Simulation summary

Cr2Co in Fd-3m, -1.5% biaxial strain in the (111) plane by hybrid DFT (HSE06) -> energy relative to the unstrained cell 8.408 meV/atom, mean in-plane stress, positive in tension -8.090 GPa